Calculated properties

Q: What does r2SCAN+rVV10 give for Br8 Na2 Pb3 in R-3m?
A: The total magnetic moment per atom is 0.00 Bohr magnetons per atom.

Q: What does r2SCAN+rVV10 give for H1 O7 P2 Tl1 in P2_1/c?
A: The total magnetic moment per atom is 0.00 Bohr magnetons per atom.

Q: What does r2SCAN give for Ca1 Lu2 Te4 in P2/m?
A: The total magnetic moment per atom is 0.00 Bohr magnetons per atom.

Q: What does HSE06 give for Bi1 Mg7 O48 Ta16 in Fmmm?
A: The total magnetic moment per atom is 0.00 Bohr magnetons per atom.

Q: What does rev-vdW-DF2 give for AsS2 in C2/m?
A: The total magnetic moment per atom is 0.00 Bohr magnetons per atom.

Task: estimate the r2SCAN result for Hf1 N4 O2 Sc5 in C2/m.
Answer: total magnetic moment per atom 0.00 Bohr magnetons per atom

Q: What does r2SCAN+rVV10 give for Ni1 Sc1 Si3 in Cmmm?
A: The total magnetic moment per atom is 0.00 Bohr magnetons per atom.

Task: estimate the r2SCAN result for In3 Ti4 in P6_3/m.
Answer: total magnetic moment per atom 0.00 Bohr magnetons per atom